Computed values

formula	space group	system	theory	remark	result	measured
SbAuF₆	Fm-3m, No. 225	-	r²SCAN	-	volume per atom 20.6 Å³ per atom	-
Sn4STe3	R3m	-	r²SCAN	-	compression modulus 18 GPa	-
cesium lead indium chloride CsPbInCl₆	P312, No. 149	-	PBEsol	-	volume per atom 36.0 Å³ per atom	-
V-Ru-Cr-Pt compound VRuCrPt	Pmmm, No. 47	-	AM05	-	DOS near EF (about ±0.2 eV) 0.981 states/eV per atom; average Fermi velocity 3.986 10⁵ m/s	-
BaCrO4	Pnma	-	WC	-	computed E_gap 2.74 eV	band gap = 2.6 eV
tantalum vanadium molybdenum oxide TaV₂MoO₆	R3, No. 146	-0.8% biaxial strain in the (0001) plane	PET-OMat-S (machine-learned potential)	doubtful: it relaxed to a cell whose proportions differ from the given one's by over 8%	strain energy 1.195 meV per atom; mean in-plane stress σ∥ (positive = tensile) -1.969 GPa	-
Fe2Co2Pd5Au3	Cm	-	HISS	-	DOS near EF (about ±0.4 eV) 0.228 states/eV per atom; spin polarization near the Fermi level -18.26 %; largest local magnetic moment (spin contribution) 3.546 μ_B	-
Mn3Co2PtNi2	Fmm2	-	PBEsol	doubtful	compression modulus 197 GPa	-
Mg-La-Ni-Ga compound MgLaNi₂Ga₂	P-3m1, No. 164	+2.4% biaxial strain in the (0001) plane	r²SCAN	-	DOS near EF (about ±0.2 eV) 0.580 states/eV per atom; mean in-plane stress σ∥ (positive = tensile) 4.602 GPa	-
potassium iridium telluride KIrTe₂	R-3m, No. 166	-	HSE06	-	C33 53.35 GPa; C44 19.71 GPa; polycrystalline Poisson's ratio ν (Hill average) 0.264; aggregate compressional wave velocity VP 3.442 km s⁻¹; S-wave velocity of the polycrystalline material 1.949 km s⁻¹; ΘD (elastic) 212.3 K	-
Zn₄SSeTe₂	C2/m, No. 12	-	vdW-DF2	-	volume per atom 24.2 Å³ per atom	-
Ir-Co-Al compound Ir₂CoAl₄	P4/mmm, No. 123	on the lattice of Cu2CoAl4	r²SCAN	-	compression modulus 222 GPa	-
Ca₂AsI	P3m1, No. 156	+3.38% shear strain between [0001] and [1-100]	GW (G0W0@PBE)	-	computed E_gap 2.94 eV	-
wurtzite GaAs	P6₃mc, No. 186	+3% biaxial strain in the (11-20) plane	TASK	-	computed E_gap 0.84 eV	unstrained GaAs (phase not stated): band gap = 1.4 eV (cesiated surface)
titanium cobalt silicide TiCoSi	P-62m, No. 189	-4.5% biaxial strain in the (10-10) plane	HSE06	-	computed E_gap 0.00 eV	-
Ni-Ag-In-Bi compound Ni₂Ag₂In₅Bi	P3m1, No. 156	-	PET-OMat-S (machine-learned potential)	-	VRH shear modulus G 14.59 GPa; Young's modulus (Voigt–Reuss–Hill average) 40.52 GPa; C11 87.73 GPa; C12 60.07 GPa; C13 44.71 GPa; C33 77.89 GPa	-